Simulation summary

| compound | system | theory | remark | ¹⁷O QCC (C_Q) [MHz] |
|---|---|---|---|---|
| low-density amorphous InGaZnO₄ (5.53 g/cm³) | O atom (bonded to 2 In and 1 Zn; 3.32 Å from the defect) at an O vacancy holding one H (charge -1; as H on metal; the missing O was bonded to 4 In; nearest metals In at 1.9 Å, In at 2.0 Å, In at 2.5 Å, In at 2.7 Å and Ga at 3.6 Å) | LAK on r²SCAN geometries | such values missed their lab check; a learned potential made the glass; metals trap two of the electrons, and in HSE06 such forms are almost never as stable as charge +1; includes a lasting rearrangement of the glass | 4.29 |